crystal  system  method  remark  C 1s binding energy shift relative to C bonded to 3 H and N in gas-phase Al(NMe2)3 [eV]  initial-state part of the C 1s shift (relative to C bonded to 3 H and N in gaseous Al(NMe2)3) [eV]  final-state (screening) part of the C 1s shift (relative to C bonded to 3 H and N in gaseous Al(NMe2)3) [eV]
α-cristobalite SiO2(101) slab with single (Q3) silanols at a coverage of 4.9 nm⁻²  C atom (in C6H19AlN3; bonded to 3 H and N; C-N 1.44 Å; one of 4 alike) of reacted Al(NMe2)3 (turned into C6H19AlN3 (with H from the slab, on O)), coverage 0.61 per nm²  r2SCAN ΔSCF on r2SCAN+rVV10 geometries  not checked against measurements; other products may be lower  0.14  0.62  -0.48